BeLa2As2Te (space group P-6m2) by PBEsol -> hole mass (harmonic mean over directions) 0.454 m_e